DFT results

Calculations on interstitial titanium in cubic boron arsenide (F-43m) with DFT (r2SCAN) yield a QTAIM charge of the Ti atom with the defect in the +2 charge state of 1.27 e and a QTAIM charge of the Ti atom with the defect in the -1 charge state of 1.02 e.
With harmonic transition-state theory on rev-vdW-DF2, we obtain for scission of surface-bound Ir(CH2CHCH2)(CH2CHCH) into surface-bound Ir(CH2CHCH2) and CH2CHCH on the Al/Ir termination of IrAl(110) (remark: this method missed its lab check on barriers) a log10 of the forward rate coefficient in s⁻¹ at 200 °C of 0.5, a log10 of the forward rate coefficient in s⁻¹ at 300 °C of 2.8, a log10 of the forward rate coefficient in s⁻¹ at 400 °C of 4.4 and a log10 of the reverse rate coefficient in s⁻¹ per surface site at 300 °C, for unit coverages of the reacting species of 9.8.